tetragonal Ti₂NbMg in P4/mmm, in the unit cell of Ti₂NbIn by r²SCAN -> basal-plane ρλ 8.923 10⁻¹⁶ Ω m², ρ_0λ along c 11.57 10⁻¹⁶ Ω m²
BaLa2Cu in P4mm by r²SCAN -> basal-plane ρλ 16.07 10⁻¹⁶ Ω m², ρ_0λ along c 18.02 10⁻¹⁶ Ω m²
rhombohedral MgHf₂C in R3̄m by GGA-PBEsol -> basal-plane ρλ 15.64 10⁻¹⁶ Ω m², ρ_0λ along c 31.88 10⁻¹⁶ Ω m², Poisson's ratio (Hill) 0.332, longitudinal wave velocity of the polycrystalline aggregate 4.061 km/s, isotropic aggregate V_S 2.037 km/s, Debye temperature derived from elastic moduli 261.2 K
Hf2V3Co in R-3m by GGA-PBEsol -> basal-plane ρλ 21.71 10⁻¹⁶ Ω m², ρ_0λ along c 15.10 10⁻¹⁶ Ω m², Poisson's ratio (Hill) 0.342, longitudinal wave velocity of the polycrystalline aggregate 5.003 km/s, isotropic aggregate V_S 2.453 km/s, Debye temperature derived from elastic moduli 332.1 K
hexagonal BaCa in P6₃/mmc, in the unit cell of BaSr by r²SCAN -> basal-plane ρλ 25.18 10⁻¹⁶ Ω m², ρ_0λ along c 52.94 10⁻¹⁶ Ω m²
rhombohedral Y₂GaTe in R3̄m, in the unit cell of La₂GaTe by r²SCAN -> basal-plane ρλ 18.94 10⁻¹⁶ Ω m², ρ_0λ along c 148.4 10⁻¹⁶ Ω m²
tetragonal Pt₂CuZn in P4/mmm by r²SCAN -> basal-plane ρλ 9.860 10⁻¹⁶ Ω m², ρ_0λ along c 9.243 10⁻¹⁶ Ω m²
trigonal Lu₂CuAl₃ in P3m1 by GGA-PBEsol -> basal-plane ρλ 18.09 10⁻¹⁶ Ω m², ρ_0λ along c 27.20 10⁻¹⁶ Ω m², Poisson's ratio (Hill) 0.232, longitudinal wave velocity of the polycrystalline aggregate 4.555 km/s, isotropic aggregate V_S 2.690 km/s, Debye temperature derived from elastic moduli 333.6 K